{"compound": "amorphous 5:1:3 indium-gallium-zinc oxide", "system": "O atom (bonded to 1 In, 1 Ga and 1 Zn; 2.67 Å from the defect) at an O vacancy holding one H (charge +1; as H on metal; the missing O was bonded to 1 In, 1 Ga and 1 Zn; nearest metals Ga at 1.7 Å, Zn at 1.8 Å, In at 2.3 Å, Zn at 3.4 Å and In at 3.5 Å)", "method": "r2SCAN meta-GGA", "remark": "not checked against measurements; a learned potential made the glass; without the cell's charged background, about 0.2 eV higher per unit of positive charge; with the core hole its sign may differ", "initial-state O 1s binding-energy shift (relative to its element's mean in the defect-free film) [eV]": 0.07, "initial-state O 1s binding-energy shift (relative to the same atom without the defect) [eV]": 0.31}